When RhCu5 (space group P4/mmm) is calculated with AM05, the calculated bandgap is 0.00 eV.